optB88-vdW//rev-vdW-DF2 run on reaction SiH3CH3* → SiH2CH3* + H* on Si-terminated PtSi(011) (axes b < a < c) precovered with 7.6 F per nm², periodic surface cell of 1.58 square nanometres (remark: the same calculation in rev-vdW-DF2 missed its lab check on clean surfaces' barriers; the layer has a lower arrangement that the search missed; the saddle has no imaginary mode on a rigid slab; the surface itself rearranges; counts from the reactant's rearranged layer; the top may be too high, as its layer is in a higher form than the reactant's; may include a further rebuilding of the surface; it binds differently on the clean surface) finished: transition-state energy relative to that on the clean surface, both referenced to the gas phase = 0.12 eV
r2SCAN+rVV10//rev-vdW-DF2 run on reaction Ru(Me-amd)2(CO)2* → Ru(Me-amd)2(CO)* + CO* on Ru(0001) precovered with 4.4 C2H5 per nm², 1.59 nm² cell, Me-amd: N,N'-dimethylacetamidinate (remark: the same calculation in rev-vdW-DF2 missed its lab check on clean surfaces' barriers; the barrier may be too high, as the path starts above the reactants' lowest state; the layer rearranges into a higher form than its reference, and a lower one may exist; the search may have missed a lower arrangement of the layer; the clean surface was searched harder than the layer; it binds differently on the clean surface) finished: transition-state energy relative to that on the clean surface, both referenced to the gas phase = 3.24 eV
optB88-vdW//rev-vdW-DF2 run on reaction Si2Cl6* → SiCl2SiCl3* + Cl* on Ni-terminated δ-Ni2Si(100) (axes b < a < c) precovered with 1.9 CH2CHCH2 per nm², periodic surface cell of 1.05 square nanometres (remark: the same calculation in rev-vdW-DF2 missed its lab check on clean surfaces' barriers; the saddle is mainly another motion than the bond's breaking; the clean surface's value is doubtful) finished: transition-state energy relative to that on the clean surface, both referenced to the gas phase = 0.00 eV
optB88-vdW//rev-vdW-DF2 run on the reaction NiCp(NO)* → Ni(Cp)* + NO* on Al/Ni-terminated NiAl(110) precovered with 22.4 Ni per nm², 0.94 nm² cell (remark: the same calculation in rev-vdW-DF2 missed its lab check on clean surfaces' barriers; the surface itself rearranges; the layer rearranges into a higher form than its reference, and a lower one may exist; it binds differently on the clean surface) finished: transition-state energy relative to that on the clean surface, both referenced to the gas phase = -1.65 eV